a-In–Ga–Zn–O with cation ratio In:Ga:Zn = 1:2:1, O atom (neighbours In at 2.12 Å (which has 5 O), In at 2.14 Å (5 O), Zn at 2.14 Å (5 O), In at 2.23 Å (6 O); 3.18 Å from the defect) at an O vacancy (charge +1; the missing O was bonded to 1 In, 2 Ga and 1 Zn; nearest metals Ga at 1.8 Å, In at 1.9 Å, Ga at 2.5 Å, Zn at 2.6 Å and Ga at 3.8 Å) | LAK on r2SCAN geometries (remark: not checked against measurements; a learned potential made the glass; this form is never the stable one in HSE06) | isotropic ¹⁷O hyperfine coupling: -28.7 MHz | principal ¹⁷O hyperfine value (smallest in size): -19.2 MHz | principal ¹⁷O hyperfine value (middle in size): -19.4 MHz | principal ¹⁷O hyperfine value (largest in size): -47.4 MHz
alpha-GaN, Ir at an interstitial site (Ir_i), in its lowest form at each charge | DFT-HSE06 (remark: not checked against measurements) | relaxation volume (charge +1, Fermi level at the valence band top): 22.2 Å³ | relaxation volume (charge +1, Fermi level at the conduction band bottom): 28.3 Å³ | slope of the formation energy with tensile biaxial strain in the (001) plane (charge +1, Fermi level at the valence band top): -371 meV/% | slope of the formation energy with tensile strain under uniaxial stress along [100] (charge +1, Fermi level at the valence band top, minimum over orientations): -127 meV/% | slope of the formation energy with tensile strain under uniaxial stress along [100] (charge +1, Fermi level at the valence band top, maximum over orientations): -124 meV/%